Calculated properties

DFT-PBE gives monoclinic Ge4SSe7 (C2, monoclinic) ((010) in-plane biaxial strain of +1%) (remark: doubtful) a hole mass (harmonic mean over directions) of 0.544 m_e.